{"compound": "TiAlN2", "space_group": "I41/amd, tetragonal", "system": "Re_Al defect, an ordered alloy", "method": "r2SCAN", "net Bader charge of rhenium [e]": 1.24, "Re site moment, m(Re) [μ_B]": 0, "relaxation volume ΔV_rel [Å3]": 2.8, "closest Re-N contact [angstrom]": 2.12}
{"compound": "OsAl", "space_group": "Pm-3m, cubic", "system": "rhenium diffusion via vacancies, on Al's site, paired with a vacancy of Al", "method": "r2SCAN", "QTAIM (Bader) net atomic charge of Re at the saddle point [e]": -1.10, "μ(Re) at the transition state [μ_B]": 0, "relaxation volume ΔV_rel at the transition state [Å3]": 5.8, "minimum Re-Al distance at the transition state [angstrom]": 2.42, "minimum Re-Os distance at the transition state [angstrom]": 2.50}
{"compound": "V2N", "space_group": "P-31m, trigonal", "system": "rhenium diffusion via vacancies, on V's site, paired with a vacancy of V", "method": "r2SCAN", "Bader charge on Re in the most stable configuration [e]": 0.01, "magnetic moment of Re in the lowest-energy state [μ_B]": 0, "relaxation volume in the lowest-energy state [Å3]": -1.2, "shortest Re-N distance in the lowest-energy state [angstrom]": 2.02}